Relaxed structures from a DFT study of Be on B's site next to a vacancy of N in BN (P63/mmc); at the measured lattice

They can include metastable forms, forms that only their symmetry keeps from distorting, and reference structures, such as a clean host or a free molecule. Many lattices were held, and may come from another functional. Learned potentials proposed many of the starting structures, and made any amorphous part.

A supercell with the defect (83 B, 1 Be and 83 N atoms, charge +2), relaxed in r2SCAN:
167
Lattice="-8.764 6.5056 -6.661 -8.764 6.5056 6.661 8.764 6.5056 -6.661" pbc="T T T"
N -1.188 13.751 -11.821
B -0.043 11.555 -8.751
N -0.002 10.133 -8.608
N -1.246 12.293 -8.594
B -1.264 9.401 -8.462
B 1.25 9.4 -8.489
N 2.5 10.134 -8.478
B -2.511 11.568 -8.476
B -1.26 13.744 -8.522
B -3.762 9.401 -8.368
B 3.762 9.403 -8.355
N -2.505 10.126 -8.444
B -5.009 11.57 -8.359
N -3.753 12.292 -8.4
B -3.756 13.737 -8.385
N -2.499 14.459 -8.412
B -6.262 9.404 -8.3
N -5.009 10.125 -8.342
N -6.26 12.295 -8.327
B -6.257 13.738 -8.316
N -5.006 14.461 -8.324
B -5.004 15.905 -8.294
N -6.26 16.631 -8.233
Be 7.27 5.932 -5.952
B 5 5.724 -5.108
N 5.034 7.183 -5.077
N -10.068 15.851 -5.071
N -3.747 5.039 -5.002
N -1.248 5.034 -5.018
N 1.249 5.027 -4.991
N 3.742 5.017 -4.992
B 2.5 5.748 -4.989
B -2.488 5.763 -5.025
B 0.005 5.755 -5.008
N -2.491 7.206 -5.026
N 0.01 7.2 -5.014
N 2.516 7.193 -5.007
B -3.731 7.936 -5.014
B -1.236 7.927 -5.024
B 1.265 7.918 -5.01
B 3.777 7.906 -5.021
B 6.302 7.921 -5.044
N -6.244 9.378 -5.012
N -3.741 9.376 -5.033
N -1.242 9.372 -5.026
N 1.26 9.364 -5.015
N 3.766 9.355 -4.997
B -10.005 10.087 -4.953
B -7.496 10.101 -4.96
B -4.989 10.098 -5.032
B -2.49 10.099 -5.031
B 0.01 10.089 -5.018
B 2.514 10.078 -5.001
N -10.009 11.534 -4.979
N -7.497 11.545 -4.98
N -4.996 11.543 -5.02
N -2.497 11.544 -5.025
N 0.003 11.535 -5.016
B -8.757 12.238 -4.981
B -6.244 12.253 -4.997
B -3.746 12.268 -5.02
B -1.246 12.263 -5.021
N -8.76 13.698 -4.987
N -6.244 13.708 -4.971
N -3.753 13.717 -5.005
N -1.252 13.707 -5.01
B -10.044 14.355 -5.019
B -7.489 14.374 -4.951
B -4.993 14.44 -4.977
B -2.497 14.435 -5.005
B -8.783 16.164 -4.966
B -4.969 5.776 -4.899
N -4.988 7.213 -4.946
B -8.755 7.944 -4.897
B -6.23 7.948 -4.916
N -8.739 9.388 -4.912
N -7.479 15.889 -4.873
N -5.005 15.894 -4.929
B -6.214 16.638 -4.785
N -7.482 7.226 -4.656
N -6.231 5.057 -4.613
B -7.179 5.982 -4.036
N -7.496 5.801 -2.442
B -6.218 5.044 -1.972
B -7.517 7.293 -1.992
N -5.017 5.79 -1.793
B -5.007 7.242 -1.769
N -8.763 7.957 -1.844
N -6.267 7.957 -1.806
N -3.758 3.623 -1.675
B -3.751 5.065 -1.697
B 1.252 5.067 -1.654
N -2.509 5.792 -1.662
B -2.507 7.236 -1.663
N -3.763 7.96 -1.691
B -11.267 9.402 -1.694
B -8.766 9.413 -1.728
B -6.265 9.414 -1.708
B -3.763 9.407 -1.655
N -10.015 10.126 -1.682
N -7.513 10.129 -1.697
N -5.012 10.128 -1.66
B -10.017 11.574 -1.667
B -7.514 11.578 -1.674
N -11.269 12.295 -1.656
N -8.765 12.3 -1.678
N -6.261 12.3 -1.665
B -11.273 13.739 -1.678
B -8.768 13.742 -1.706
B -6.26 13.743 -1.675
N -12.522 14.462 -1.669
N -10.017 14.468 -1.728
N -7.514 14.473 -1.734
N -5.009 14.469 -1.654
B -2.501 2.903 -1.623
B 0 2.904 -1.61
N -1.254 3.623 -1.627
N 1.25 3.621 -1.639
B -1.252 5.069 -1.646
N -0.002 5.792 -1.644
B 0 7.234 -1.633
N -1.256 7.962 -1.619
N 1.251 7.96 -1.615
B -1.256 9.402 -1.565
B 1.258 9.401 -1.57
N -12.518 10.124 -1.645
N -2.506 10.13 -1.581
B -15.02 11.569 -1.557
B -12.52 11.569 -1.634
B -5.013 11.575 -1.638
N -13.774 12.293 -1.6
N -3.756 12.297 -1.582
B -13.774 13.739 -1.62
B -3.758 13.745 -1.59
N -15.027 14.461 -1.596
N -2.503 14.465 -1.563
N -0.002 10.13 -1.479
B -2.53 11.56 -1.454
B 0.018 11.565 -1.392
B -1.25 13.772 -1.44
N -1.26 12.301 -1.159
N -2.558 11.473 1.337
B -2.588 10.096 1.524
N -2.491 2.862 1.712
B -3.749 3.571 1.691
N -6.259 5.02 1.661
N -3.756 5.017 1.682
B -7.509 5.747 1.661
B -5.011 5.738 1.674
B -2.509 5.726 1.676
N -7.517 7.192 1.657
N -5.02 7.183 1.672
N -2.52 7.176 1.656
B -8.765 7.922 1.656
B -6.271 7.914 1.67
B -3.782 7.902 1.67
N -3.788 9.338 1.658
N -11.266 9.374 1.662
N -8.768 9.366 1.657
N -6.276 9.356 1.671
B -12.502 10.102 1.686
B -10.011 10.095 1.652
B -7.52 10.089 1.668
B -5.034 10.081 1.667
B -7.51 7.238 5.128
N -8.765 7.958 5.119
N -7.516 5.788 5.183
